| compound | symmetry | case | method | remark | result |
|---|---|---|---|---|---|
| reaction Co(Me-amd)2* → Co(CH3NC(CH2)NCH3)(Me-amd)* + H* on Si-terminated CoSi2(111) precovered with 2.7 N(CH3)2 per nm² | - | 1.49 nm² cell, Me-amd: N,N'-dimethylacetamidinate | r2SCAN+rVV10//rev-vdW-DF2 | the same calculation in rev-vdW-DF2 missed its lab check on clean surfaces' barriers; may be bound too weakly, as this method favours another spin | energy of the transition state relative to the gas-phase reactant -2.43 eV; energy of the transition state less that on the clean surface, both relative to the gas 1.22 eV |
| iron-doped wurtzite AlN (16.7% of cation sites) | - | σ = 0, Al40Fe8N48 SQS (one configuration), homogeneous P reversal, wurtzite → h-BN-like → inverted wurtzite | r2SCAN+rVV10 | an electronic state is unsure | volume per cation site (at the transition state) 20.07 Å³; c/a ratio (at the transition state) 1.308; computed band gap (at the transition state) 0.60 eV |
| tungsten at the Σ19 (331)[1-10] symmetric tilt grain boundary in face-centered cubic copper | - | solute concentration at the boundary of 1 atom/1.11 nm² | DFT (PBEsol) | the same calculation in r2SCAN missed its lab check | segregation energy from a substitutional site in bulk Cu (negative if bound) (most stable site) -0.39 eV |
| adsorbate-free In2O3(111) in the bixbyite structure | - | Hf atom (bonded to 3 N and 5 C, and to O of the surface) of intact adsorbed HfCp(NMe2)3, areal coverage of 0.56 per square nanometer | r2SCAN ΔSCF on r2SCAN+rVV10 geometries | not checked against measurements; at best metastable, as a reacted form is lower; less sure for a transition metal in a compound | core-level Hf 4f7/2 binding-energy shift (relative to Hf bonded to 3 N and 5 C in gaseous HfCp(NMe2)3) 1.11 eV; initial-state part of the Hf 4f7/2 shift (relative to Hf bonded to 3 N and 5 C in gaseous HfCp(NMe2)3) 2.14 eV; final-state (screening) part of the Hf 4f7/2 shift (relative to Hf bonded to 3 N and 5 C in gaseous HfCp(NMe2)3) -1.03 eV |
| tetragonal dizinc stannate | #91 | palladium interstitial (Pd_i), at the chemical-potential limit giving the lowest formation energy, Δμ(Pd) = 0 eV (elemental reference) | r2SCAN with HSE06 band edges | a lower state may be missing; an unsure finite-size correction; not checked against measurements | formation energy with Fermi level at valence band top (charge +4) -2.83 eV; formation energy with Fermi level at valence band top (charge +3) -2.03 eV |
| amorphous Ga-Zn oxide (Ga:Zn = 1:1) | - | O atom (of a hydroxyl; neighbours Ga at 1.98 Å (which has 5 O), Zn at 1.98 Å (4 O), Zn at 2.00 Å (4 O); H at 1.019 Å; 1.02 Å from the defect) at interstitial H (charge +1; as a hydroxyl; nearest metals Zn at 2.3 Å, Ga at 2.3 Å, Zn at 2.4 Å, Ga at 2.6 Å and Ga at 2.6 Å) | LAK ΔSCF on r2SCAN geometries | a learned potential made the glass; without the cell's charged background, about 0.2 eV higher per unit of positive charge | core-level O 1s binding-energy shift (relative to its element's mean in the defect-free film) 1.11 eV |
| SiH3CH3* → SiH2CH3* + H* step on Ni/Si-terminated NiSi(111) carrying 1.9 preadsorbed N,N'-dimethylacetamidinate (Me-amd) ligands per nm² | - | 1.54 nm² cell, Me-amd: N,N'-dimethylacetamidinate | optB88-vdW//rev-vdW-DF2 | the same calculation in rev-vdW-DF2 missed its lab check on clean surfaces' barriers; the layer rearranges into a higher form than its reference, and a lower one may exist; the search may have missed a lower arrangement of the layer | reverse activation barrier from the separately adsorbed products 1.39 eV |
| a-In–Ga–Zn–O with cation ratio In:Ga:Zn = 5:1:3 | - | O atom (bonded to 2 In and 2 Zn; 3.07 Å from the defect) at an O vacancy with one H 3.7 Å away (charge +1; as H on metal; the missing O was bonded to 3 In and 1 Zn; the metals nearest to the vacant site are Zn at 1.6 Å, In at 2.1 Å, In at 2.6 Å, Zn at 3.0 Å and In at 3.0 Å) | LAK on r2SCAN geometries | such values missed their lab check; a learned potential made the glass | quadrupole coupling C_Q of ¹⁷O -2.47 MHz |
| Ti diffusion along the coincidence interface of Cu(111) with Ti-terminated TiN(111) | - | 4:3 lattice match, 30° rotation, strains of -2.4% and -2.4% in TiN | DFT (PBEsol) | the same calculation in r2SCAN missed its lab check; an idealized interface; may depend on the cell's width | migration barrier of the pair of substitutional Ti and a vacancy on Cu sites (along [-101]) 0.75 eV; migration barrier of the pair of substitutional Ti and a vacancy on Cu sites (along [1-21]) 0.75 eV |
| LaF3(0001) surface | - | ligand transfer F* + BF2Cl → Cl* + BF3, which hands Cl to a top La atom (originally bonded to 9 F), 1.33 nm² supercell | transition-state theory on r2SCAN+rVV10 | this method missed its lab check on barriers; a higher saddle may lie on the way; a lower path may exist; the products lie above the transition state | log10 of the rate constant of crossing the barrier in s⁻¹ (from the adsorbed state, 150 °C) 9.3; log10 of the rate constant of crossing the barrier in s⁻¹ (from the adsorbed state, 250 °C) 10.1; log10 of the rate constant of crossing the barrier in s⁻¹ (from the adsorbed state, 350 °C) 10.6 |
| a-In–Ga–Zn–O with cation ratio In:Ga:Zn = 3:1:1 | - | In atom (bonded to 5 O; to 6 O without the defect; 2.99 Å from the defect) at interstitial H (charge -1; as a hydroxyl; nearest metals Zn at 2.3 Å, In at 2.5 Å, Zn at 2.5 Å, In at 2.7 Å and In at 3.0 Å) | r2SCAN meta-GGA | not checked against measurements; a learned potential made the glass; metals trap two of the electrons, and in HSE06 such forms are almost never as stable as charge +1; without the cell's charged background, about 0.2 eV higher per unit of positive charge; with the core hole its sign may differ | initial-state In 1s binding-energy shift (relative to its element's mean in the defect-free film) -0.07 eV; initial-state In 1s binding-energy shift (relative to the same atom without the defect) -0.12 eV |
| In-Zn-O in the amorphous phase (In:Zn at. ratio 1:2) | - | Zn atom (bonded to 4 O; 3.86 Å from the defect) at an O vacancy (charge 0; the missing O was bonded to 3 Zn; nearest metals Zn at 1.5 Å, Zn at 1.7 Å, Zn at 1.7 Å, Zn at 2.9 Å and Zn at 3.2 Å) | r2SCAN meta-GGA | such values missed their lab check; a learned potential made the glass | quadrupole coupling C_Q of ⁶⁷Zn 15.6 MHz; field-gradient asymmetry η 0.78 |
| Si(100)-2×1 surface saturated with H–Si–Si–NH2 dimers, all oriented the same way within a row | - | surface Si atom (bonded to 3 Si, and to Ru of the adsorbate; 3.2 Å below the adsorbate-free surface's top heavy atom) beside reacted RuO4 (split into ORu (on Si) and 3 × O (on Si)), areal coverage of 0.85 per square nanometer | r2SCAN on r2SCAN+rVV10 geometries | other products may be lower | Bader charge of Si (ground state) 0.26 e; Bader charge of Si (with the core hole, counting its charge) -1.17 e |
| crystalline ScF3 | Pm-3m | etch reaction ScF3(s) + 3 iPrOH(g) → Sc(OiPr)3(g) + 3 HF(g) | ωB97M-V//r2SCAN+rVV10 | only r2SCAN+rVV10 has a lab check's verdict | overall reaction energy per atom removed 5.34 eV |
| polar orthorhombic (Pca21) Hf0.5Zr0.5O2 with Ho on 18.8% of the cation sites and compensating vacancies on 4.69% of the O sites | - | stress-free, one quasi-random Hf13Zr13Ho6O61 cell, single domain, axis 1 the long one and 3 along the polarization as counted from fluorite | HSE06 hybrid DFT | not checked against measurements; the polar phase is strongly distorted; a more distorted form of the stress-free polar phase is lower | piezoelectric constant d31 1.1 pm/V; piezoelectric constant d32 -1.3 pm/V; piezoelectric constant d15 0.6 pm/V; piezoelectric constant d24 9.2 pm/V |
| the reaction Ir(CH2CHCH2)(CH2CCH2)* → Ir(CH2CHCH2)* + CH2CCH2* on Si-terminated IrSi(011) (axes b < a < c) precovered with 15.3 Si per nm² | - | 1.57 nm² cell | RPBE//rev-vdW-DF2 | the surface itself rearranges; an adsorbed state may be short-lived; the saddle has no imaginary mode on a rigid slab; the layer is metastable; the saddle is mainly another motion than the bond's breaking | reverse activation barrier from the separately adsorbed products 2.19 eV |